DFT results

## rubidium copper tantalum selenide RbCu₂TaSe₄ [Ama2, orthorhombic]
r2SCAN+rVV10 results
energy separation between the two highest valence bands: 0.00 eV

## Ti4Ir2In5 [P2/m]
r2SCAN results
Ti–Ir nearest-neighbor distance: 2.59 angstrom
Ir–In nearest-neighbor distance: 2.83 angstrom
minimum In–In interatomic distance: 2.97 angstrom

## strontium scandium tantalum oxide Sr₂ScTaO₆ [Fm-3m, cubic]
r2SCAN results
energy above the convex hull: 20 meV/atom
E_coh per atom: 6.74 eV/atom
crystallographic density Dx: 6.23 g/cm^3
energy of formation including the spin-orbit interaction: -3.481 eV/atom

## cubic perovskite F₃KV
r2SCAN+U results
V–F nearest-neighbor distance: 2.07 angstrom
K–F nearest-neighbor distance: 2.93 angstrom